| Compound | Space group | System | Method | Remark | Lowest optical phonon frequency at Γ (imaginary shown as negative) [1/cm] |
|---|---|---|---|---|---|
| MoTeS4 | P2/m | +1% (100) biaxial strain | rVV10 | doubtful: it relaxed to a cell whose proportions differ from the given one's by over 8% | 76.07 |
| hexagonal ZrO | - | uniaxial [1-100] strain of +1.6% | PET-MAD-S 1.6 (machine-learned potential) | - | 197.0 |